Compound & System & Theory & Shortest interfacial O–Ru bond, adsorbate O to surface Ru [Å] & C–H bond length in the adsorbate [Å] & C–O bond length in the adsorbate [Å] \\
\hline
CH$_3$O on Ru(10$\bar{1}$5) at an initial Cp coverage of 1.8 nm⁻² & A = 1.69 nm² & rev-vdW-DF2 & 2.08 & 1.10 & 1.43 \\